Simulation summary

| Crystal | System | Functional | d_min(Ru_ads-Ru_surf) [angstrom] | Shortest O-Ru distance (adsorbate O, surface Ru) [angstrom] | Intra-adsorbate Ru–F bond length [angstrom] | Intra-adsorbate Ru–O bond length [angstrom] |
|---|---|---|---|---|---|---|
| adsorbed RuOF on Ru(0001) with preadsorbed I at 5.9 atoms/nm² | surface cell area 1.02 nm² | rev-vdW-DF2 | 2.30 | 1.92 | 1.95 | 1.89 |